Calculations on K6H2I3Br (C2/m) with r²SCAN+rVV10 yield a volume of 35 Å³/atom.